Computed values

## SiC, Mg migration by the interstitial mechanism, 4H, charge +2
HSE results
remark: this method missed its lab check
diffusion barrier in the (0 0 1) plane: 2.52 eV

## rhombohedral Al$_2$O$_3$ (R$\bar{3}$c, no. 167), diffusion of interstitial indium, corundum, 1+ charge state
r²SCAN results
migration barrier along [0 0 1]: 1.58 eV
upper-bound migration barrier for 3D percolation: 2.28 eV

## orthorhombic HfO$_2$ (Pca2$_1$, no. 29), diffusion of interstitial tungsten, polar orthorhombic, 6+ charge state
HSE results
migration barrier along [0 0 1]: 2.66 eV